First-principles data

| crystal | case | theory | remark | result |
|---|---|---|---|---|
| slab model of the antipolar orthorhombic Pbca ZrO₂ (001) surface (free-standing, 2 cation layers) | indices based on a 10.1 × 5.3 × 5.1 Å unit cell, bare surfaces | PBEsol on r2SCAN+rVV10 geometries | not checked against measurements; the film left that phase as it relaxed, and what it became depends on the search | surface excess energy per unit area relative to the parent crystal, averaged over both sides 1.285 J/m2; total energy relative to the bulk m-phase (P21/c) 1103.2 meV per cation; magnitude of the vacuum potential step across the slab 0.00 eV |
| unsupported 8-cation-layer (011) slab cleaved from ferroelectric o-Hf₀.₅Zr₀.₅O₂ (Pca21) | polar axis c, Hf and Zr in alternate planes, at -3% biaxial strain, bare, faces named by its polarization as cut | one-shot HSE06 on r2SCAN+rVV10 orbitals and geometries | not checked against measurements; the film left that phase as it relaxed, and what it became depends on the search | surface excess energy per unit area, averaged over both sides and referenced to the equally strained crystal 1.133 J/m2; total energy minus that of the strain-free bulk P21/c structure 452.8 meV per cation |
| unsupported 5-cation-layer (111) slab cleaved from ferroelectric o-HfO₂ (Pca21) | c is the polar axis, 3 O exchanged for 2 N, 1× per 45 Å² on each surface | r2SCAN on r2SCAN+rVV10 geometries | not checked against measurements; includes the effect of the field from its faces' net charge | slab excess energy over the bulk crystal and isolated NH₃ and H₂O at 0 K, divided by the combined area of both faces 3.417 J/m2; E − E_ref (ref.: bulk monoclinic P21/c with isolated NH₃ and H₂O at 0 K) 1019.6 meV per cation; energy to replace 3 O of the bare film with 2 N, using NH₃ and producing H₂O (negative if favored) 5.369 eV |